## MgYNiCu [F-43m, No. 216]
LDA results
N(E) within ~0.2 eV of E_F: 0.675 states/eV per atom
average electron speed at the Fermi level: 5.332 10⁵ m/s

## LaYPS [R3m], (11-20) surface, 6.1 Å film
r2SCAN+D3(BJ)+SOC results
N(E) within ~0.2 eV of E_F: 0.395 states/eV per atom

## Au6Cu7 [R-3m, No. 166], (10-11) slab, 8.4 Å film
LDA results
N(E) within ~0.2 eV of E_F: 0.308 states/eV per atom

## YRhAu2 [I-4m2, No. 119]
HSE06 results
N(E) within ~0.2 eV of E_F: 0.281 states/eV per atom
average electron speed at the Fermi level: 6.904 10⁵ m/s

## Y3C, thin (11-20)-oriented layer, about 7 Å thick
HSE06 results
N(E) within ~0.2 eV of E_F: 0.579 states/eV per atom

## Au2Ag2SnBi [I4mm, No. 107], (100) slab, 4.1 Å film
LDA results
remark: doubtful
N(E) within ~0.2 eV of E_F: 0.406 states/eV per atom

## LaScZn2 [P4/mmm, No. 123], (110) slab, 4.9 Å film
r2SCAN+SOC results
N(E) within ~0.2 eV of E_F: 1.210 states/eV per atom

## Ti2TaGe6 [C222, No. 21], (001) slab, 13.5 Å film
HSE06 results
N(E) within ~0.2 eV of E_F: 0.470 states/eV per atom

## NiAl5 [P-3m1, No. 164], (10-10) slab, 4.9 Å film
HSE06 results
remark: doubtful
N(E) within ~0.2 eV of E_F: 0.380 states/eV per atom

## Cr5Ir [P4/mmm, No. 123], (110) slab, 8.0 Å film
r2SCAN results
remark: doubtful
N(E) within ~0.2 eV of E_F: 0.843 states/eV per atom
DOS spin polarization near E_F: 35.58 %
largest on-site spin moment: 2.887 μ_B

## Y4Ga2O [I4/mmm, No. 139], (100) slab, 11.2 Å film
BEEF-vdW results
N(E) within ~0.2 eV of E_F: 0.729 states/eV per atom

## RhNi4Cu4 [I4/mmm, No. 139], (001) slab, 5.3 Å film
PBEsol results
N(E) within ~0.2 eV of E_F: 1.355 states/eV per atom
DOS spin polarization near E_F: -56.37 %
largest on-site spin moment: 0.728 μ_B

## Co5Al [P-62m, No. 189], (10-10) slab, 11.2 Å film
r2SCAN results
N(E) within ~0.2 eV of E_F: 0.781 states/eV per atom
DOS spin polarization near E_F: -59.63 %
largest on-site spin moment: 1.953 μ_B

## RhCoNiAl3 [P3m1, No. 156], (11-20) slab, 6.1 Å film
r2SCAN results
N(E) within ~0.2 eV of E_F: 0.461 states/eV per atom
DOS spin polarization near E_F: -11.70 %
largest on-site spin moment: 1.362 μ_B

## Pd2In3, thin (100)-oriented layer, about 11 Å thick, with Tl for the outermost In
r2SCAN results
N(E) within ~0.2 eV of E_F: 0.333 states/eV per atom

## Rb2CrCl4 [I4/mmm, No. 139]
PBEsol+SOC results
N(E) within ~0.2 eV of E_F: 0.130 states/eV per atom
largest on-site spin moment: 3.638 μ_B
largest single-atom μ_orb (magnitude): 0.017 μ_B
measured: ordered moment = 3.8 μB (K2NiF4 type, for Cr, 4.3 K, neutron scattering)

## BaAu4As2 [C2/m, No. 12]
r2SCAN results
N(E) within ~0.2 eV of E_F: 0.254 states/eV per atom

## TiIrPdCu [F-43m, No. 216]
r2SCAN+SOC results
N(E) within ~0.2 eV of E_F: 0.306 states/eV per atom
average electron speed at the Fermi level: 3.826 10⁵ m/s

## Bi3Sb2Te2 [C2/m], (110) surface, 8.5 Å film
r2SCAN results
N(E) within ~0.2 eV of E_F: 0.340 states/eV per atom

## Zn2In3, thin (100)-oriented layer, about 11 Å thick
PBEsol results
N(E) within ~0.2 eV of E_F: 0.450 states/eV per atom

## Zr2TiN [Immm, No. 71], (010) slab, 6.1 Å film
HSE06 results
N(E) within ~0.2 eV of E_F: 0.534 states/eV per atom

## D019 MoIr3
WC results
N(E) within ~0.2 eV of E_F: 0.594 states/eV per atom

## MgIrZn [I4mm, No. 107], (110) slab, 8.9 Å film
r2SCAN+SOC results
N(E) within ~0.2 eV of E_F: 0.575 states/eV per atom

## CrPdP, (10-10) film, about 11 Å thick
HSE06 results
N(E) within ~0.2 eV of E_F: 0.213 states/eV per atom
DOS spin polarization near E_F: 13.81 %
largest on-site spin moment: 3.570 μ_B

## CoCuInBi [Pmc21, No. 26], (010) slab, 5.5 Å film
vdW-DF2 results
N(E) within ~0.2 eV of E_F: 0.624 states/eV per atom
largest on-site spin moment: 0.678 μ_B

## InVCGe [R3m, No. 160], free-standing 2D crystal, 2 layers
LDA results
N(E) within ~0.2 eV of E_F: 0.398 states/eV per atom

## V3SiC [Pnma, No. 62], (001) slab, 11.1 Å film
vdW-DF3-opt2 results
N(E) within ~0.2 eV of E_F: 0.823 states/eV per atom

## RhCu8 [I4/mmm, No. 139], (110) slab, 10.7 Å film
LDA results
N(E) within ~0.2 eV of E_F: 0.439 states/eV per atom

## VCr8 [I4/mmm], (100) surface, 8.5 Å film
r2SCAN+rVV10 results
remark: doubtful: a missing or small moment may come from starting with too little spin, or none
N(E) within ~0.2 eV of E_F: 0.933 states/eV per atom

## NiCu4Al2 [Cm, No. 8], (010) slab, 8.9 Å film
PBEsol results
N(E) within ~0.2 eV of E_F: 0.363 states/eV per atom

## ZrCuAl [P-62m, No. 189], (10-10) slab, 22.7 Å film
HSE06 results
N(E) within ~0.2 eV of E_F: 0.453 states/eV per atom

## SrGaSi [P-6m2, No. 187], (11-20) slab, 16.6 Å film
PBEsol results
N(E) within ~0.2 eV of E_F: 0.372 states/eV per atom